According to GGA-PBEsol, the band of the symmetric Ga-O stretch of OH bonded to Ga (mixed with the Ga-O stretch of O bonded to Ga and Si; one mode per cell) at the reacting site before the step Ga-O-H* + HfCl4 → Ga-O-HfCl3* + HCl (earlier: GaMe3 binds at O-H and loses Me as CH4, then H2O replaces the grafted group's Me with OH, releasing CH4 (twice)) on α-cristobalite SiO2(101) with 4.9 single silanols per nm² (1.6 nm² cell) (remark: not checked against measurements; another conformer than in r2SCAN+rVV10; less sure, as it couples to atoms that were held) has an IR band intensity per simulation cell (electric field along the surface normal) of 14 km/mol.